Calculated properties

rhombohedral MgBi$_2$TiO$_6$ [R3] was studied in MACE-MPA-0 (machine-learned potential), where its enthalpy of formation equals -2.24 eV/atom.